Simulation summary

vacancy-compensated antipolar Pbca-HfO2 (12.5 cation% Al, 6.25 cation% Ce, 3.12% of O sites vacant), zero pressure, one Hf26Al4Ce2O62 SQS; DFT (LDA) (remark: not checked against measurements); smallest pseudocubic lattice constant: 4.962 angstrom; pseudocubic lattice parameter bpc, with apc ≤ bpc ≤ cpc: 4.995 angstrom; pseudocubic long-axis length: 5.100 angstrom
vacancy-compensated antipolar Pbca-ZrO2 (12.5 cation% La, 6.25 cation% Ti, 3.12% of O sites vacant), zero pressure, one Zr26La4Ti2O62 SQS; DFT-PBEsol (remark: not checked against measurements); smallest pseudocubic lattice constant: 5.087 angstrom; pseudocubic lattice parameter bpc, with apc ≤ bpc ≤ cpc: 5.155 angstrom; pseudocubic long-axis length: 5.276 angstrom
polar orthorhombic (Pca21) ZrO2 with Ti on 6.25% of the cation sites, epitaxially strained to the (111) plane of the polar phase at +1% biaxial strain, in its own lowest-energy orientation, single Zr30Ti2O64 SQS; r2SCAN+rVV10 (remark: not checked against measurements); smallest pseudocubic lattice constant: 5.056 angstrom; pseudocubic lattice parameter bpc, with apc ≤ bpc ≤ cpc: 5.080 angstrom; pseudocubic long-axis length: 5.298 angstrom
antipolar orthorhombic (Pbca) HfO2 with La on 6.25% of the cation sites and compensating vacancies on 1.56% of the O sites, with the dopants filling adjacent cation planes in turn, normal to the polar phase's c axis, supercell of Hf30La2O63, σij = 0 for all components; DFT (LDA) (remark: not checked against measurements); smallest pseudocubic lattice constant: 4.984 angstrom; pseudocubic lattice parameter bpc, with apc ≤ bpc ≤ cpc: 5.036 angstrom; pseudocubic long-axis length: 5.196 angstrom
tetragonal (P42/nmc) Hf0.5Zr0.5O2 with Si on 18.8% of the cation sites, stress-free, one quasi-random Hf13Zr13Si6O64 cell; DFT (LDA) (remark: not checked against measurements; the tetragonal cell is distorted, and is tetragonal only on average); smallest pseudocubic lattice constant: 4.939 angstrom; pseudocubic lattice parameter bpc, with apc ≤ bpc ≤ cpc: 4.967 angstrom; pseudocubic long-axis length: 5.143 angstrom
C-doped Pbcn HfO2 (3.12 cat.% C), zero pressure, one Hf31CO64 SQS; DFT-r2SCAN (remark: not checked against measurements); smallest pseudocubic lattice constant: 4.886 angstrom; pseudocubic lattice parameter bpc, with apc ≤ bpc ≤ cpc: 5.223 angstrom; pseudocubic long-axis length: 5.754 angstrom
antipolar orthorhombic (Pbca) ZrO2 with Si on 12.5% of the cation sites, with the dopants filling adjacent cation planes in turn, normal to the polar phase's a axis, stress-free, Zr28Si4O64 cell; DFT-r2SCAN (remark: not checked against measurements); smallest pseudocubic lattice constant: 5.031 angstrom; pseudocubic lattice parameter bpc, with apc ≤ bpc ≤ cpc: 5.104 angstrom; pseudocubic long-axis length: 5.162 angstrom
O-deficient, Y-doped monoclinic ZrO2 (P21/c), 18.8% of cation sites holding Y and 4.69% of O sites empty for charge neutrality, zero pressure, one Zr26Y6O61 SQS; DFT-PBEsol; smallest pseudocubic lattice constant: 5.198 angstrom; pseudocubic lattice parameter bpc, with apc ≤ bpc ≤ cpc: 5.225 angstrom; pseudocubic long-axis length: 5.334 angstrom
O-deficient t-ZrO2 (P42/nmc) with 1.56% of O sites vacant and uncompensated, in-plane lattice fixed to that of the (001)-oriented polar phase under 0% biaxial strain, own lowest-energy orientation, Zr32O63 supercell; DFT-r2SCAN (remark: not checked against measurements); smallest pseudocubic lattice constant: 5.073 angstrom; pseudocubic lattice parameter bpc, with apc ≤ bpc ≤ cpc: 5.087 angstrom; pseudocubic long-axis length: 5.284 angstrom
Hf0.5Zr0.5O2:Ge (25 cat%) in the monoclinic P21/c phase, zero pressure, one Hf12Zr12Ge8O64 SQS; DFT-r2SCAN (remark: not checked against measurements; the monoclinic phase is strongly distorted); smallest pseudocubic lattice constant: 5.016 angstrom; pseudocubic lattice parameter bpc, with apc ≤ bpc ≤ cpc: 5.031 angstrom; pseudocubic long-axis length: 5.384 angstrom
ZrO2 with the monoclinic P21/c structure and dual cation substitution by Zn (3.12%) and Mo (3.12%), zero pressure, one Zr30ZnMoO64 SQS; r2SCAN+rVV10 (remark: not checked against measurements); smallest pseudocubic lattice constant: 5.116 angstrom; pseudocubic lattice parameter bpc, with apc ≤ bpc ≤ cpc: 5.220 angstrom; pseudocubic long-axis length: 5.280 angstrom
O-deficient, Gd-doped monoclinic ZrO2 (P21/c), 6.25% of cation sites holding Gd and 1.56% of O sites empty for charge neutrality, epitaxially strained to the (001) plane of the polar phase at 0% biaxial strain, in its own lowest-energy orientation, single Zr30Gd2O63 SQS; r2SCAN+rVV10 (remark: not checked against measurements); smallest pseudocubic lattice constant: 5.088 angstrom; pseudocubic lattice parameter bpc, with apc ≤ bpc ≤ cpc: 5.277 angstrom; pseudocubic long-axis length: 5.320 angstrom
antipolar orthorhombic (Pbca) ZrO2 where Ge occupies 6.25% of the cation sites and uncompensated vacancies occupy 3.12% of the O sites, zero pressure, one Zr30Ge2O62 SQS; r2SCAN+rVV10 (remark: not checked against measurements); smallest pseudocubic lattice constant: 5.022 angstrom; pseudocubic lattice parameter bpc, with apc ≤ bpc ≤ cpc: 5.107 angstrom; pseudocubic long-axis length: 5.272 angstrom
O-deficient, Cd-doped monoclinic Hf0.5Zr0.5O2 (P21/c), 6.25% of cation sites holding Cd and 3.12% of O sites empty for charge neutrality, zero pressure, one Hf15Zr15Cd2O62 SQS; DFT-r2SCAN (remark: not checked against measurements); smallest pseudocubic lattice constant: 5.144 angstrom; pseudocubic lattice parameter bpc, with apc ≤ bpc ≤ cpc: 5.214 angstrom; pseudocubic long-axis length: 5.323 angstrom
P42/nmc-phase Hf0.5Zr0.5O2 whose cation sites are 3.12% Mg and whose O sites are 1.56% vacant, the vacancies compensating the dopant, epitaxially strained to the (111) plane of the polar phase at -3% biaxial strain, in its own lowest-energy orientation, single Zr16Hf15MgO63 SQS; DFT-r2SCAN (remark: not checked against measurements; the tetragonal cell is distorted, and is tetragonal only on average); smallest pseudocubic lattice constant: 5.124 angstrom; pseudocubic lattice parameter bpc, with apc ≤ bpc ≤ cpc: 5.128 angstrom; pseudocubic long-axis length: 5.276 angstrom
P42/nmc-phase ZrO2 whose cation sites are 6.25% Sb and whose O sites are 1.56% vacant, the vacancies compensating the dopant, zero pressure, one Zr30Sb2O63 SQS; r2SCAN+rVV10 (remark: not checked against measurements); smallest pseudocubic lattice constant: 5.097 angstrom; pseudocubic lattice parameter bpc, with apc ≤ bpc ≤ cpc: 5.109 angstrom; pseudocubic long-axis length: 5.226 angstrom
antipolar o-HfO2 (Pbca) with Si substituted at 6.25% of the cation sites, epitaxially strained to the (111) plane of the polar phase at -3% biaxial strain, in its own lowest-energy orientation, single Hf30Si2O64 SQS; DFT (LDA) (remark: not checked against measurements); smallest pseudocubic lattice constant: 4.881 angstrom; pseudocubic lattice parameter bpc, with apc ≤ bpc ≤ cpc: 4.930 angstrom; pseudocubic long-axis length: 5.106 angstrom
monoclinic (P21/c) ZrO2 with Ge on 3.12% of the cation sites and uncompensated vacancies on 3.12% of the O sites, stress-free, one quasi-random Zr31GeO62 cell; r2SCAN+rVV10 (remark: not checked against measurements); smallest pseudocubic lattice constant: 5.127 angstrom; pseudocubic lattice parameter bpc, with apc ≤ bpc ≤ cpc: 5.223 angstrom; pseudocubic long-axis length: 5.309 angstrom
O-deficient, Gd-doped monoclinic Hf0.5Zr0.5O2 (P21/c), 6.25% of cation sites holding Gd and 1.56% of O sites empty for charge neutrality, epitaxially strained to the (001) plane of the polar phase at -1% biaxial strain, in its own lowest-energy orientation, single Hf15Zr15Gd2O63 SQS; DFT-r2SCAN (remark: not checked against measurements); smallest pseudocubic lattice constant: 5.020 angstrom; pseudocubic lattice parameter bpc, with apc ≤ bpc ≤ cpc: 5.231 angstrom; pseudocubic long-axis length: 5.373 angstrom
P42/nmc-phase Hf0.5Zr0.5O2 whose cation sites are 12.5% Gd and whose O sites are 3.12% vacant, the vacancies compensating the dopant, epitaxially strained to the (111) plane of the polar phase at +2% biaxial strain, in its own lowest-energy orientation, single Hf14Zr14Gd4O62 SQS; r2SCAN+rVV10 (remark: not checked against measurements; the tetragonal cell is distorted, and is tetragonal only on average); smallest pseudocubic lattice constant: 5.155 angstrom; pseudocubic lattice parameter bpc, with apc ≤ bpc ≤ cpc: 5.171 angstrom; pseudocubic long-axis length: 5.210 angstrom
antipolar o-HfO2 (Pbca) with Sn substituted at 37.5% of the cation sites, zero pressure, one Hf20Sn12O64 SQS; DFT-r2SCAN (remark: not checked against measurements); smallest pseudocubic lattice constant: 5.005 angstrom; pseudocubic lattice parameter bpc, with apc ≤ bpc ≤ cpc: 5.065 angstrom; pseudocubic long-axis length: 5.213 angstrom
antipolar orthorhombic (Pbca) ZrO2 with Al on 12.5% of the cation sites and F on 6.25% of the anion sites, stress-free, one quasi-random Zr28Al4O60F4 cell; DFT (LDA) (remark: not checked against measurements); smallest pseudocubic lattice constant: 4.977 angstrom; pseudocubic lattice parameter bpc, with apc ≤ bpc ≤ cpc: 5.012 angstrom; pseudocubic long-axis length: 5.185 angstrom
antipolar orthorhombic (Pbca) ZrO2 with Ge on 6.25% of the cation sites, stress-free, one quasi-random Zr30Ge2O64 cell; DFT (LDA) (remark: not checked against measurements); smallest pseudocubic lattice constant: 4.980 angstrom; pseudocubic lattice parameter bpc, with apc ≤ bpc ≤ cpc: 5.016 angstrom; pseudocubic long-axis length: 5.180 angstrom
tetragonal (P42/nmc) HfO2 with Er on 6.25% of the cation sites and compensating vacancies on 1.56% of the O sites, stress-free, one quasi-random Hf30Er2O63 cell; r2SCAN+rVV10 (remark: not checked against measurements); smallest pseudocubic lattice constant: 5.063 angstrom; pseudocubic lattice parameter bpc, with apc ≤ bpc ≤ cpc: 5.071 angstrom; pseudocubic long-axis length: 5.151 angstrom
P42/nmc-phase HfO2 whose cation sites are 12.5% Yb and whose O sites are 3.12% vacant, the vacancies compensating the dopant, zero pressure, one Hf28Yb4O62 SQS; r2SCAN+rVV10 (remark: not checked against measurements; the tetragonal cell is distorted, and is tetragonal only on average); smallest pseudocubic lattice constant: 5.093 angstrom; pseudocubic lattice parameter bpc, with apc ≤ bpc ≤ cpc: 5.101 angstrom; pseudocubic long-axis length: 5.112 angstrom
antipolar orthorhombic (Pbca) HfO2 doped with 6.25 cat.% Mg, charge-compensated by oxygen vacancies on 3.12% of the O sites, zero pressure, one Hf30Mg2O62 SQS; DFT-PBEsol (remark: not checked against measurements); smallest pseudocubic lattice constant: 4.996 angstrom; pseudocubic lattice parameter bpc, with apc ≤ bpc ≤ cpc: 5.059 angstrom; pseudocubic long-axis length: 5.193 angstrom
O-deficient, Ba-doped monoclinic ZrO2 (P21/c), 6.25% of cation sites holding Ba and 3.12% of O sites empty for charge neutrality, epitaxially strained to the (001) plane of the polar phase at 0% biaxial strain, in its own lowest-energy orientation, single Zr30Ba2O62 SQS; r2SCAN+rVV10 (remark: not checked against measurements); smallest pseudocubic lattice constant: 5.056 angstrom; pseudocubic lattice parameter bpc, with apc ≤ bpc ≤ cpc: 5.296 angstrom; pseudocubic long-axis length: 5.315 angstrom
P42/nmc-phase HfO2 whose cation sites are 12.5% La and whose O sites are 3.12% vacant, the vacancies compensating the dopant, epitaxially strained to the (111) plane of the polar phase at +2% biaxial strain, in its own lowest-energy orientation, single Hf28La4O62 SQS; r2SCAN+rVV10 (remark: not checked against measurements; the tetragonal cell is distorted, and is tetragonal only on average); smallest pseudocubic lattice constant: 5.166 angstrom; pseudocubic lattice parameter bpc, with apc ≤ bpc ≤ cpc: 5.167 angstrom; pseudocubic long-axis length: 5.227 angstrom
non-polar orthorhombic (Pbcn) HfO2 with Ti on 18.8% of the cation sites, stress-free, one quasi-random Hf26Ti6O64 cell; DFT-PBEsol (remark: not checked against measurements); smallest pseudocubic lattice constant: 4.843 angstrom; pseudocubic lattice parameter bpc, with apc ≤ bpc ≤ cpc: 5.135 angstrom; pseudocubic long-axis length: 5.673 angstrom
tetragonal P42/nmc phase of HfO2 with La (6.25% of cation sites) and Si (3.12% of cation sites), charge-balanced by vacancies on 1.56% of the O sublattice, zero pressure, one Hf29La2SiO63 SQS; DFT-HSE06 (remark: not checked against measurements; the tetragonal cell is distorted, and is tetragonal only on average); smallest pseudocubic lattice constant: 5.107 angstrom; pseudocubic lattice parameter bpc, with apc ≤ bpc ≤ cpc: 5.127 angstrom; pseudocubic long-axis length: 5.199 angstrom
P42/nmc-phase HfO2 whose cation sites are 18.8% Nd and whose O sites are 4.69% vacant, the vacancies compensating the dopant, zero pressure, one Hf26Nd6O61 SQS; r2SCAN+rVV10 (remark: not checked against measurements; the tetragonal cell is distorted, and is tetragonal only on average; nearer to cubic than to tetragonal); smallest pseudocubic lattice constant: 5.147 angstrom; pseudocubic lattice parameter bpc, with apc ≤ bpc ≤ cpc: 5.158 angstrom; pseudocubic long-axis length: 5.180 angstrom
antipolar orthorhombic (Pbca) HfO2 doped with 3.12 cat.% Mg, charge-compensated by oxygen vacancies on 1.56% of the O sites, epitaxially strained to the (111) plane of the polar phase at -3% biaxial strain, in its own lowest-energy orientation, single Hf31MgO63 SQS; DFT-r2SCAN (remark: not checked against measurements); smallest pseudocubic lattice constant: 4.959 angstrom; pseudocubic lattice parameter bpc, with apc ≤ bpc ≤ cpc: 5.024 angstrom; pseudocubic long-axis length: 5.170 angstrom